DFT results

SevenNet-l3i5 (machine-learned potential) predicts that La7GaO12 in P1 has a formation energy per atom of -3.17 eV per atom.